{"formula": "NbMoCr2C2", "sg": "P4mm", "case": "neutral Cr vacancy (site 2 of 2), 24-atom cell, from the pure elements", "xc": "SCAN+rVV10", "remark": "doubtful: it includes the strain energy of another functional's geometry", "formation energy [eV]": 2.2}
{"formula": "Nb5VMo6Si4", "sg": "C2", "xc": "DFT (LDA)", "density of states within about 0.4 eV of the Fermi level [states/eV per atom]": 0.478}